- rhombohedral TlO3Cl [R3m, #160], (11-20)-oriented surface, 11.9 Å film: HSEsol ionization energy 7.68 eV
- tetragonal Pt5ScAs [P4/mmm, #123]: DFT-PBEsol (remark: doubtful: the average over energy may be far from the value at the Fermi level itself, and can even change the other way) density of states within about 0.4 eV of the Fermi energy 0.252 states/eV per atom